Simulation summary

A silicon self-interstitial (Si_i) in 4H-SiC (4H polytype, charge +1, spin 1/2, about C1 symmetry, nucleus: Si with 3 C at 1.84 to 1.86 Å and 6 Si at 2.31 to 2.36 Å, part of the defect, 2.36 Å from the atom with the most spin) was studied in HSE06 hybrid DFT (remark: this charge is never the stable one; probably depends on the cell's size; sensitive to the k-mesh; the isotropic part lacks core polarization), where its ²⁹Si A-tensor principal component of least magnitude equals -17.5 MHz, its median-magnitude eigenvalue of A(²⁹Si) equals -18.5 MHz and its largest-magnitude principal value of the ²⁹Si hyperfine tensor equals -26.4 MHz.